Calculated properties

a single W adatom on Ti-substituted Mo(110) (Ti in 1/4 of the top layer) was studied in r2SCAN+rVV10 (remark: the added element's arrangement is assumed), where its d$_{min}$(adatom–Mo) at the lowest-energy adsorption site equals 2.42 Å, its adsorption height at the most stable site, measured from the clean surface's topmost atom equals 1.72 Å, its Bader charge in the most favourable adsorption site equals -0.31 e and its abs(μ$_{spin}$) on the adatom (Hirshfeld, lowest site) equals 0.00 Bohr magnetons.